rev-vdW-DF2 predicts that the surface step AlH3Br* + TiBr3* → TiHBr3* + AlH2Br* on the aluminum-terminated (110) face of Al3Ti (remark: this method puts whole depositions too far uphill; the program warned about an electronic state) has a reaction energy at infinite separation of the adsorbed species of -0.45 eV.
r2SCAN+rVV10 predicts that a Ga atom (bonded to C) of gaseous methylgallium (GaMe) (one molecule in free space) has a gallium–carbon bond length of 2.02 Å.
RPBE//r2SCAN+rVV10 predicts that the etch step (*Si)2(*SiH)GeF + HF(g) + H2O(g) → (*Si)2GeF2 + *SiH2 + H2O(g) (HF breaking the Ge-Si dimer bond, with H2O as the proton's relay; Ge in place of the reacting Si atom) on Si(100) 2×1 with both atoms of every dimer bearing one H (cell area 1.18 nm²) (remark: r2SCAN+rVV10 missed its lab check on barriers) has a forward activation barrier starting from the adsorbed reactant of 1.84 eV, an energy of the TS referenced to the separated reactants of 1.43 eV and an ETS − E_products(ads) of 1.59 eV.
CCSD(T)//ωB97X-D3(BJ) gives the Li⁺ + Cl + 2e⁻ channel of gas-phase LiCl electron ionization (remark: not checked against measurements) a thermodynamic threshold energy at 0 K of 10.16 eV.
HSE06 on r2SCAN geometries predicts that a Ga atom (with a share of the trapped electrons; neighbours O at 1.94 and 1.94 Å; H at 1.76 Å; nearest metal In at 2.77 Å; 1.76 Å from the defect) at an O vacancy holding one H (charge -1; as H on metal; the missing O was bonded to 3 In and 1 Ga; nearest metals In at 2.1 Å, Ga at 2.2 Å, In at 2.5 Å, In at 2.7 Å and In at 3.7 Å) in amorphous In-Ga oxide (In:Ga = 3:1) (remark: such values missed their lab check; a learned potential made the glass; it may ionize in a larger cell; metals trap two of the electrons, and in HSE06 such forms are almost never as stable as charge +1) has a ⁷¹Ga QCC (C_Q) of -15.8 MHz and a quadrupolar asymmetry parameter ηQ of 0.17.
r2SCAN on an unrelaxed geometry taken from a crystal predicts that gaseous Cu(C8H5F3NO)2 (C8H5F3NO has SMILES [O-]C(=Cc1ccccn1)C(F)(F)F) (from the crystal with space group P-1, 2 formula units per primitive cell) has an energy of the S = 3/2 state relative to the S = 1/2 state of 250 kJ/mol.
r2SCAN+rVV10 gives aluminum-doped Hf0.5Zr0.5O2 in the polar Pca2_1 phase, Al on 6.25% of cation sites with compensating V_O on 1.56% of O sites ((111) thin film, in-plane biaxial strain +2%, one Hf15Zr15Al2O63 quasirandom supercell, homogeneous ferroelectric switching along the polar/spacer layer-exchange path) (remark: not checked against measurements) a relative energy of the reversed state (initial state = 0, dopants not redistributed) of 27.4 meV per formula unit, a Ps along c (ΔP/2) of 34.7 μC/cm2 and an out-of-plane Ps of 19.7 μC/cm2.
r²SCAN predicts that an O atom (bonded to 3 In and 1 Zn; 3.03 Å from the defect) at an O vacancy holding two H (charge 0; as two H on metals; the missing O was bonded to 1 In and 3 Zn; nearest metals Zn at 1.9 Å, Zn at 2.1 Å, Zn at 2.2 Å, In at 2.3 Å and Zn at 3.0 Å) in amorphous ternary oxide containing indium and zinc in a mole ratio of 1 to 3 (remark: not checked against measurements; a learned potential made the glass; with the core hole its sign may differ) has an O 1s BE shift (initial state only) vs. mean O BE of the defect-free film of -0.29 eV and an O 1s BE shift (initial state only, same atom, defective minus pristine) of 0.07 eV.
ωB97X-D3(BJ) predicts that gaseous W(NH2NH)Cl5 has an electric dipole moment of 5.92 D.
binary-encounter-Bethe (BEB) theory on Hartree-Fock orbitals with an ωB97M-V threshold gives gaseous CdF (name: cadmium monofluoride) (remark: not checked against measurements) a 10 eV total electron ionisation (EI) cross-section of 0.123 Å², a 12 eV total electron ionisation (EI) cross-section of 0.362 Å², a 15 eV total electron ionisation (EI) cross-section of 0.749 Å², a 20 eV total electron ionisation (EI) cross-section of 1.56 Å², a 30 eV total electron ionisation (EI) cross-section of 3.01 Å² and a 50 eV total electron ionisation (EI) cross-section of 4.47 Å².
a mean-field microkinetic model on optB88-vdW//rev-vdW-DF2 (worse than guessing on published processes) gives thermal atomic layer deposition of Rh on Rh(111) from RhF6 and Si2H6, with RhF6 dosed first (doses: 10 Pa for 2 s then 100 Pa for 10 s, with 5 s purges) (remark: this model missed its lab check; some by-products' volatility is assumed; saturation is unsure, as dense layers rebuild the surface; self-limited growth; the outcome rests on a by-product's vapour pressure, which is very unsure) a net Rh atom uptake per ALD cycle at 200 °C of 7.7 atoms/nm².
rev-vdW-DF2 gives Co(CO)4 adsorbed on Co/Si-terminated CoSi2(110) (remark: this method missed its lab check; a pose with a barely broken bond is lower; some starts fell apart, so it may be short-lived) an E_ads (negative if bound) of -1.82 eV and an E_form using solid Co and CH4, H2O and H2 gases as references of 6.82 eV.